Computed values

Within r2SCAN, Ba2Ga2TaNbO10 (space group P-1) is found to have an electron effective mass of 1.01 m₀. V2CuS4 (space group Imm2) was studied in MACE-MPA-0 (machine-learned potential) (remark: without LO-TO splitting), where its top zone-centre optical mode equals 415 cm⁻¹. TaN (space group I41md) (+2.4% biaxial strain in the (001) plane) was studied in SevenNet-l3i5 (machine-learned potential), where its ΔE vs. the undeformed cell equals 27.72 meV atom⁻¹ and its average of the two in-plane principal stresses (tension taken as positive) equals 16.37 GPa. Within r2SCAN, La3P2S (space group P-3m1) is found to have a crystal density of 5.202 g/cm³, an average nearest-neighbor distance of 2.979 Å, an a-axis length of 4.254 Å, a lattice parameter c of 10.40 Å and a mean P-site bond distance (CN = 6) of 2.992 Å. Zr2Nb2CoIrSi4 (space group C222) was studied in MACE-MPA-0 (machine-learned potential) (remark: without LO-TO splitting), where its top zone-centre optical mode equals 490 cm⁻¹. Au3Ga3SSe5 (space group Cm) was studied in r2SCAN+D3(BJ), where its mean Au-site bond distance (CN = 4) equals 2.714 Å. Within LDA, HfNbCN (space group P4/mmm) is found to have an electronic DOS in a window of about ±0.2 eV centered on the Fermi energy of 0.342 states/eV per atom and a mean magnitude of the group velocity on the Fermi surface of 8.146 10⁵ m/s. TaVPd10 (space group C2/m) was studied in PET-OMat-S (machine-learned potential), where its atomic volume equals 15.2 Å3/atom. Pb6ZnSe7 (space group I4/mmm) was studied in PBEsol, where its theoretical min. direct gap equals 0.477 eV. Within PBEsol, InGaAl3As5 (space group Imm2) (lattice fixed to that of InGaAl3P5) is found to have a wavenumber of the lowest-lying optical phonon at the Brillouin zone centre (negative if imaginary) of 33.63 cm⁻¹. Within PBEsol, Cs2K2CdP2 (space group R-3m) is found to have an elastic-constant Debye temperature T_D of 144.6 K. Within r2SCAN, ZrTaW2Ge2 (space group P4mm) is found to have a wavenumber of the lowest-lying optical phonon at the Brillouin zone centre (negative if imaginary) of 81.52 cm⁻¹. Hf2TiTe6 (space group P-3m1) ((0001)-plane biaxial strain: -2%) was studied in rVV10, where its electronic DOS in a window of about ±0.2 eV centered on the Fermi energy equals 0.389 states/eV per atom, its ΔE vs. the undeformed cell equals 6.620 meV atom⁻¹ and its average of the two in-plane principal stresses (tension taken as positive) equals -1.651 GPa. Ga2Al2P3Sb (space group C2) was studied in optB88-vdW (remark: doubtful: it includes the strain energy of another functional's geometry), where its enthalpy of formation equals -0.45 eV atom⁻¹. BeHg2Zn2Te5 (space group R3m) was studied in HISS, where its electron effective mass equals 0.10 m₀. Within PBEsol, Cs2CdZrO4 (space group I-4) is found to have a wavenumber of the lowest-lying optical phonon at the Brillouin zone centre (negative if imaginary) of 53.46 cm⁻¹, an average electronic part of the relative permittivity of 3.572, an isotropically averaged refractive index n(λ → ∞) of 1.890 and a birefringence (n_e − n_o) of -0.051.